Simulation summary

Si₃H₈* → SiH₃SiH₂SiH₂* + H* on Ni-precovered, Si-terminated NiSi₂(111) (15.6 Ni/nm²) (A = 1.15 nm²) was studied in rev-vdW-DF2 (remark: this method missed its lab check on clean surfaces' barriers; it binds differently on the clean surface), where its energy of the transition state less that on the clean surface, both relative to the gas equals -3.27 eV.

Within RPBE//rev-vdW-DF2, the reaction (CH3)2NNH2* → CH3N(CH2)NH2* + H* on Mo(110) precovered with 2.3 (EtCp) per nm² (1.75 nm² cell) (remark: the clean surface's cell may differ in width) is found to have an energy of the transition state less that on the clean surface, both relative to the gas of 2.11 eV.

Within r2SCAN+rVV10//rev-vdW-DF2, the reaction Si₂Cl₆* → SiCl₂SiCl₃* + Cl* on Si-terminated tetragonal MoSi₂(112) precovered with 1.8 C₆H₆ per nm² (A = 1.65 nm²) (remark: the same calculation in rev-vdW-DF2 missed its lab check on clean surfaces' barriers; the clean surface's cell may differ in width; the clean surface's value is doubtful; it binds differently on the clean surface) is found to have an energy of the transition state less that on the clean surface, both relative to the gas of 0.14 eV.

Within rev-vdW-DF2, the conversion of surface-bound HCHO to surface-bound HCO and one H adatom on Ru(0001) with acac preadsorbed at an areal density of 2.5 nm⁻² (1.59 nm² cell, acac: acetylacetonate) (remark: this method missed its lab check on clean surfaces' barriers; the clean surface's cell may differ in width) is found to have an energy of the transition state less that on the clean surface, both relative to the gas of 0.31 eV.

Within optB88-vdW//rev-vdW-DF2, the elementary step Co(CH₂CHCH₂)(CO)₃* → Co(CH₂CHCH)(CO)₃* + H* on the H-precovered (8.1 per nm²) Si-terminated CoSi₂(111) surface (A = 1.49 nm²) (remark: the same calculation in rev-vdW-DF2 missed its lab check on clean surfaces' barriers; the layer has a lower arrangement that the search missed; the barrier may be far too high, as the path may not begin at the reactant's lowest pose; it binds differently on the clean surface) is found to have an energy of the transition state less that on the clean surface, both relative to the gas of 0.07 eV.

Cu(hfac)(cod)* → Cu(cyclo[CCH₂CH₂CHCHCH₂CH₂CH])(hfac)* + H* on the Al-terminated θ-CuAl₂(001) surface with 3.8 CH₃ nm⁻² preadsorbed (1.83 nm² cell, cod: 1,5-cyclooctadiene, hfac: hexafluoroacetylacetonate) was studied in RPBE//rev-vdW-DF2 (remark: the surface itself rearranges; the search may have missed a lower arrangement of the layer; the barrier may be too low, as DFT didn't follow the whole path; the clean surface was searched harder than the layer; the clean surface's value is doubtful; it binds differently on the clean surface), where its energy of the transition state less that on the clean surface, both relative to the gas equals 0.60 eV.

Within rev-vdW-DF2, SiH₂I₂* → SiH₂I* + I* on Co/Si-terminated CoSi(100) with 1.9 EtCp/nm² preadsorbed (A = 1.56 nm²) (remark: this method missed its lab check on clean surfaces' barriers; the barrier may be too low, as DFT didn't follow the whole path; the clean surface's cell may differ in width) is found to have an energy of the transition state less that on the clean surface, both relative to the gas of 0.78 eV.

Within rev-vdW-DF2, the reaction RhCp(CO)2* + O* → Rh(cyclo[CCHCHCHCH])(CO)2* + OH* on Rh(211) precovered with 7.9 O per nm² (A = 1.78 nm²) (remark: this method missed its lab check on clean surfaces' barriers; the barrier may be too high, as the path starts above the reactants' lowest state; the layer rearranges into a higher form than its reference, and a lower one may exist; the clean surface's cell may differ in width) is found to have an energy of the transition state less that on the clean surface, both relative to the gas of 3.58 eV.

Within r2SCAN+rVV10//rev-vdW-DF2, the reaction SiHCl3* → SiCl3* + H* on Si-terminated MnP-type RhSi(011) (axes b < a < c) precovered with 3.8 CH2CHCH2 per nm² (A = 1.58 nm²) (remark: the same calculation in rev-vdW-DF2 missed its lab check on clean surfaces' barriers; the layer has a lower arrangement that the search missed; the layer rearranges into a higher form than its reference, and a lower one may exist; it binds differently on the clean surface; further bonds break past the saddle) is found to have an energy of the transition state less that on the clean surface, both relative to the gas of 0.55 eV.

the surface step H₂* → 2 H* over mixed Al/Ni-terminated NiAl(110) carrying 14.9 H per nm² (A = 0.94 nm²) was studied in r2SCAN+rVV10//rev-vdW-DF2 (remark: the same calculation in rev-vdW-DF2 missed its lab check on clean surfaces' barriers; DFT didn't follow the whole path; it binds differently on the clean surface), where its energy of the transition state less that on the clean surface, both relative to the gas equals 0.30 eV.

the reaction SiHCl3* → SiHCl2* + Cl* on Si-terminated PtSi(011) (axes b < a < c) precovered with 3.8 CH2CHCH2 per nm² (A = 1.58 nm²) was studied in RPBE//rev-vdW-DF2 (remark: the barrier may be too high, as the path starts above the reactants' lowest state; the layer rearranges into a higher form than its reference, and a lower one may exist; DFT didn't follow the whole path; the clean surface's value is doubtful), where its energy of the transition state less that on the clean surface, both relative to the gas equals 1.62 eV.

WOF₄* dissociation into WOF₃* and F* on the Si-terminated (112) surface of tetragonal WSi₂ with 5.6 preadsorbed I atoms per nm² (A = 1.24 nm²) was studied in RPBE//rev-vdW-DF2 (remark: the layer has a lower arrangement that the search missed; the surface itself rearranges; the layer rearranges into a higher form than its reference, and a lower one may exist; may include a further rebuilding of the surface; it binds differently on the clean surface; the clean surface's value is doubtful), where its energy of the transition state less that on the clean surface, both relative to the gas equals 1.53 eV.

Within RPBE//rev-vdW-DF2, decomposition of Si₃H₈* to SiH₃SiH₂* + SiH₃* on C54-structured TiSi₂(111) with Si termination and a precoverage of 3.7 N(CH₃)₂/nm² (A = 1.36 nm²) (remark: the layer rearranges into a higher form than its reference, and a lower one may exist; a lower path, on which other bonds change too, may exist; it binds differently on the clean surface) is found to have an energy of the transition state less that on the clean surface, both relative to the gas of 1.76 eV.

Within optB88-vdW//rev-vdW-DF2, the decomposition of SiH₃CH₃* to CH₃* + SiH₃* on CH₂CHCH₂-covered Ni/Si-terminated NiSi(111) at 1.7 CH₂CHCH₂/nm² (A = 1.16 nm²) (remark: the same calculation in rev-vdW-DF2 missed its lab check on clean surfaces' barriers; the clean surface was searched harder than the layer; it binds differently on the clean surface) is found to have an energy of the transition state less that on the clean surface, both relative to the gas of -0.32 eV.

the reaction Ir(C2H4)2(acac)* → Ir(C2H4)2* + acac* on Ir(111) precovered with 15.5 Zn per nm² (1.61 nm² cell, acac: acetylacetonate) was studied in RPBE//rev-vdW-DF2 (remark: the barrier may be far too high, as the path may not begin at the reactant's lowest pose; the saddle is mainly another motion than the bond's breaking; it binds differently on the clean surface), where its energy of the transition state less that on the clean surface, both relative to the gas equals 1.60 eV.

Within r2SCAN+rVV10//rev-vdW-DF2, the dissociation of adsorbed SiH₂Cl₂ into adsorbed SiHCl₂ and adsorbed H on the Si-terminated (011) surface of IrSi (b < a < c setting) precovered with 19.1 Ir per nm² (A = 1.57 nm²) (remark: the same calculation in rev-vdW-DF2 missed its lab check on clean surfaces' barriers; the saddle is mainly another motion than the bond's breaking; the clean surface's value is doubtful) is found to have an energy of the transition state less that on the clean surface, both relative to the gas of -0.31 eV.